With r²SCAN, we obtain for the (001) face of intermetallic MoFe₄ (I4/mmm, No. 139) (d_slab = 14.5 Å) a net magnetic moment of 2.1 μB per atom.
Calculations on the (010) face of vanadium ruthenium oxide (VRuO₃) (P1̄, No. 2) (d_slab = 4.2 Å) with GGA-PBEsol yield a net magnetic moment of 0.0 μB per atom.
Calculations on the (001) surface of Ni8Sb (I4/mmm) (3.6 Å film) with GGA-PBEsol yield a net magnetic moment of 0.4 μB per atom.
Calculations on the (110) face of intermetallic RhCo₄Ga₅ (P4/mmm, No. 123) (d_slab = 8.2 Å) with LDA yield a net magnetic moment of 0.0 μB per atom.
With HSE06+D3(BJ), we obtain for a freestanding sheet of iron nickel telluride (Fe₂NiTe₂) (Ibam, No. 72) (2 ML) a net magnetic moment of 1.6 μB per atom.
With GGA-PBEsol, we obtain for Cl₄F₂MoNa₂ (C2/m, No. 12) a net magnetic moment of 0.2 μB per atom.
With GGA-PBEsol, we obtain for neodymium scandium oxide (NdScO₄) (Cm, No. 8) a net magnetic moment of 0.5 μB per atom.
With HSE, we obtain for the (010) face of intermetallic Co₂Pt₄CuAl (Cm, No. 8) (d_slab = 6.8 Å) a net magnetic moment of 0.7 μB per atom.
Calculations on VBiO3 (Pnma) with r²SCAN yield a net magnetic moment of 0.4 μB per atom.
Calculations on the (101) face of rhodium cobalt phosphide (RhCoP) (P4/nmm, No. 129) (d_slab = 9.0 Å) with r²SCAN yield a net magnetic moment of 0.3 μB per atom.
Calculations on intermetallic FeCoPt (Cmcm, No. 63) with GAM yield a net magnetic moment of 1.7 μB per atom.
Calculations on the (010) face of rubidium titanium fluoride (Rb₂TiF₅) (Immm, No. 71) (d_slab = 6.3 Å) with r2SCAN+D3(BJ)-ATM yield a net magnetic moment of 0.1 μB per atom.
With HSE, we obtain for the (112̄0) face of intermetallic CoAg (P3m1, No. 156) (d_slab = 6.7 Å) (remark: doubtful: the cells may be in different spin or electronic states, so their differences needn't come from the stated change) a net magnetic moment of 1.0 μB per atom.
Calculations on the (110) face of uranium titanium oxide (UTi₂O₆) (C2/m, No. 12) (d_slab = 3.4 Å) with HISS yield a net magnetic moment of 0.2 μB per atom.
With HSE, we obtain for a film, in (101̄0) orientation, of intermetallic RuCoCu (roughly 9 Å in thickness, outermost Cu sites occupied by Pt) a net magnetic moment of 1.0 μB per atom.
Calculations on the (100) face of intermetallic NpAl₄ (Imma, No. 74) (d_slab = 6.6 Å) with SOGGA (remark: not the ground state; doubtful: the run may have ended in a false, metastable or unconverged electronic or spin state) yield a net magnetic moment of 0.6 μB per atom.